Computed values

PBE predicts that CoCu (No. 25) (+1.5% (001) biaxial strain, out-of-plane dimension fixed) has a magnetic moment of 0.79 μB/atom.

PBE predicts that ordered Mg$_{0.5}$Zn$_{0.5}$Se (No. 156) has a volume of 25.3 Å³/atom.

rVV10 predicts that 2H-WTe$_2$ has a shear modulus (Hill average) of 28.00 GPa, a Young's modulus (Hill average) of 68.20 GPa, an elastic constant C11 of 119.6 GPa, an elastic constant C12 of 26.29 GPa and an elastic constant C13 of 13.90 GPa. Experiment gives WTe2 (Pmn21) a Young's modulus of 149.1 GPa (monolayer).

PBE predicts that Sc2GaAlN4 (P4/mmm) has a formation energy of -1.13 eV/atom.

PBE gives WSi$_3$O$_8$ (No. 65) a formation energy of -2.21 eV/atom.

HSE06@PBE gives a sheet of SnZrF6 (-0.5% biaxial strain in its plane) a computed smallest direct gap of 6.480 eV.

LDA gives Y3AlN4 (R-3m) (on the lattice of Y3ScN4) a bulk modulus of 153 GPa.

PBEsol gives ordered Sn$_{0.25}$Si$_{0.25}$Ge$_{0.5}$ (No. 156) (remark: doubtful: it includes the strain energy of another functional's geometry) a formation energy of 0.10 eV/atom.